DFT results

When a neutral missing Al atom (next to 10 Al and 1 Ni) in Al12NiRu (Amm2) (42-atom cell) is calculated with DFT-r2SCAN, the avg. 1NN radial relaxation around the defect (+ outward, − inward) is -0.112 angstrom and the displacement d_max of the most displaced host atom is 0.347 angstrom.
When a neutral Se vacancy (site 4 of 7) in Cs3SnPSe7 (P-1) (24-atom cell) is calculated with DFT-PBEsol, the avg. 1NN radial relaxation around the defect (+ outward, − inward) is -0.192 angstrom and the displacement d_max of the most displaced host atom is 0.503 angstrom.
We ran DFT-r2SCAN on a neutral missing C atom in C2FSc4 (R-3m) (28-atom cell) and found that its avg. 1NN radial relaxation around the defect (+ outward, − inward) is 0.069 angstrom and its displacement d_max of the most displaced host atom is 0.080 angstrom.
We ran DFT-r2SCAN on a neutral In-on-Ni antisite (next to 4 In and 8 Ni) in GaInNi6 (P4/mmm) (32-atom cell) and found that its avg. 1NN radial relaxation around the defect (+ outward, − inward) is 0.064 angstrom and its displacement d_max of the most displaced host atom is 0.140 angstrom.
When a neutral missing Ag atom (next to 11 Ag and 1 Sc) in Ag8Sc (I4/mmm) (27-atom cell) is calculated with DFT-r2SCAN, the avg. 1NN radial relaxation around the defect (+ outward, − inward) is -0.030 angstrom and the displacement d_max of the most displaced host atom is 0.140 angstrom.
When a neutral missing N atom (site 2 of 4) in AlInN2 (Pmn21) (32-atom cell) is calculated with DFT-r2SCAN, the avg. 1NN radial relaxation around the defect (+ outward, − inward) is -0.049 angstrom and the displacement d_max of the most displaced host atom is 0.276 angstrom.
When a neutral Se-on-S antisite (site 1 of 2) in PtS4Se3Y8 (R-3m) (64-atom cell) is calculated with DFT-r2SCAN, the avg. 1NN radial relaxation around the defect (+ outward, − inward) is 0.053 angstrom and the displacement d_max of the most displaced host atom is 0.053 angstrom.
When a neutral Fe-on-Sn antisite in FeGa3Sc3Sn2 (P-62m) (27-atom cell) is calculated with DFT-r2SCAN, the avg. 1NN radial relaxation around the defect (+ outward, − inward) is -0.245 angstrom and the displacement d_max of the most displaced host atom is 0.381 angstrom.
When a neutral missing Rh atom (11-fold site) in As4Rh6Sr (P-6m2) (33-atom cell) is calculated with DFT-r2SCAN, the avg. 1NN radial relaxation around the defect (+ outward, − inward) is -0.032 angstrom and the displacement d_max of the most displaced host atom is 0.142 angstrom.
We ran DFT-r2SCAN on a neutral Rh vacancy in RhPtCu2 (P4/mmm) (32-atom cell) and found that its avg. 1NN radial relaxation around the defect (+ outward, − inward) is -0.049 angstrom and its displacement d_max of the most displaced host atom is 0.070 angstrom.
We ran DFT-r2SCAN on a neutral missing O atom (next to 6 Zn) in CdO6Zn5 (C2/m) (24-atom cell) and found that its avg. 1NN radial relaxation around the defect (+ outward, − inward) is -0.068 angstrom and its displacement d_max of the most displaced host atom is 0.560 angstrom.
We ran DFT-r2SCAN on a neutral missing Sr atom in BPd6SiSr2 (C2/m) (30-atom cell) and found that its avg. 1NN radial relaxation around the defect (+ outward, − inward) is -0.028 angstrom and its displacement d_max of the most displaced host atom is 0.251 angstrom.
We ran DFT-PBEsol on a neutral missing Cu atom in L21 AlCu2Mn (32-atom cell) and found that its avg. 1NN radial relaxation around the defect (+ outward, − inward) is -0.090 angstrom and its displacement d_max of the most displaced host atom is 0.102 angstrom.
When a neutral Br-on-Na antisite (site 2 of 2) in Br6CsNa2Y (R3) (30-atom cell) is calculated with DFT-HSE06, the avg. 1NN radial relaxation around the defect (+ outward, − inward) is 0.095 angstrom and the displacement d_max of the most displaced host atom is 1.068 angstrom.
We ran DFT-r2SCAN on a neutral Ta vacancy (site 2 of 2) in HfTaNbN3 (P3m1) (48-atom cell) and found that its avg. 1NN radial relaxation around the defect (+ outward, − inward) is 0.057 angstrom and its displacement d_max of the most displaced host atom is 0.103 angstrom.
When a neutral Au-on-Sb antisite in AsAu2Cs4Sb (Amm2) (32-atom cell) is calculated with DFT-HSE06, the avg. 1NN radial relaxation around the defect (+ outward, − inward) is 0.362 angstrom and the displacement d_max of the most displaced host atom is 0.489 angstrom.
We ran DFT-PBEsol on a neutral Te vacancy (6-fold site) in Ba3Ge2Te6 (I4/mmm) (33-atom cell) and found that its avg. 1NN radial relaxation around the defect (+ outward, − inward) is 0.014 angstrom and its displacement d_max of the most displaced host atom is 0.343 angstrom.
We ran DFT-r2SCAN on a neutral Mo-on-Ni antisite in NiMoF6 (R-3) (32-atom cell) and found that its avg. 1NN radial relaxation around the defect (+ outward, − inward) is 0.036 angstrom and its displacement d_max of the most displaced host atom is 0.159 angstrom.
When a neutral Ge vacancy (next to 2 Ge and 2 Sn) in SnGe3 (Cmcm) (32-atom cell) is calculated with DFT-r2SCAN, the avg. 1NN radial relaxation around the defect (+ outward, − inward) is -0.326 angstrom and the displacement d_max of the most displaced host atom is 0.452 angstrom.
When a neutral Si-on-Sn antisite (next to 1 Ge, 1 Si and 2 Sn) in Sn5Ge4Si3 (Cm) (36-atom cell) is calculated with DFT-r2SCAN, the avg. 1NN radial relaxation around the defect (+ outward, − inward) is -0.175 angstrom and the displacement d_max of the most displaced host atom is 0.185 angstrom.
We ran r2SCAN+rVV10 on a neutral V-on-Mo antisite (next to 6 Te) in Mo2V2S5Te3 (P3m1) (36-atom cell) and found that its avg. 1NN radial relaxation around the defect (+ outward, − inward) is -0.028 angstrom and its displacement d_max of the most displaced host atom is 0.032 angstrom.
We ran DFT-HSE06 on a neutral O vacancy (site 1 of 3) in keatite (SiO2) (P43212) (36-atom cell) and found that its avg. 1NN radial relaxation around the defect (+ outward, − inward) is -0.313 angstrom and its displacement d_max of the most displaced host atom is 0.412 angstrom.
We ran DFT-r2SCAN on a neutral missing Ni atom (12-fold site) in MgNi3 (P-4m2) (24-atom cell) and found that its avg. 1NN radial relaxation around the defect (+ outward, − inward) is -0.012 angstrom and its displacement d_max of the most displaced host atom is 0.098 angstrom.
We ran DFT-r2SCAN on a neutral Ag-on-Hf antisite in AgInHfS4 (Imma) (56-atom cell) and found that its avg. 1NN radial relaxation around the defect (+ outward, − inward) is 0.010 angstrom and its displacement d_max of the most displaced host atom is 0.096 angstrom.